First-principles data

| compound | symmetry | system | functional | remark | result |
|---|---|---|---|---|---|
| arsenic selenide (As2Se3) | C2/m, No. 12 | Hf substitutional on As, on the 4i site with 6 Se neighbours at a mean 2.68 Å | HSE06 | this method missed its lab check | max. stable charge state q 1 e; lowest charge state that is stable -1 e |
| amorphous In-Ga oxide (In:Ga = 3:1) | - | In atom (with a share of the trapped electrons; neighbours O at 2.04, 2.11 and 2.16 Å; nearest metal In at 2.84 Å; 3.18 Å from the defect) at interstitial H (charge -1; as a hydroxyl; nearest metals In at 2.6 Å, In at 2.6 Å, In at 2.7 Å, Ga at 2.8 Å and Ga at 2.9 Å) | HSE06 on r2SCAN geometries | such values missed their lab check, which had only other elements; a learned potential made the glass; it may ionize in a larger cell; metals trap two of the electrons, and in HSE06 such forms are almost never as stable as charge +1 | ¹¹⁵In nuclear quadrupole coupling constant (C_Q) 302 MHz; asymmetry η_Q of the quadrupole coupling tensor 0.48 |
| O vacancy holding one H in amorphous In-Zn oxide (In:Zn = 2:1) | - | mean over sites | HSE06 (relaxed in HSE06) | a learned potential made the glass; not checked against measurements; in r2SCAN it would probably ionise first at some sites | E_a,min of the single hop from H on metal to hydroxyl, q = +1 1.20 eV; smallest activation energy for an elementary H jump between metal cations, charge state +1 1.22 eV |
| hydroxylated (111) facet of bixbyite-structured In2O3 with 3.4 bridged OH groups/nm² | - | band of the symmetric C-H stretch of CH3 bonded to Si (3 modes per cell) at the reacting site after the step O-H* + SiMe3(NMe2) → O-SiMe3* + HNMe2, 1.8 nm² cell | rev-vdW-DF2 | such values missed their lab check in r2SCAN+rVV10; the product may have lower forms | intensity-weighted harmonic frequency ΣI_iω_i/ΣI_i 2914 cm^-1 |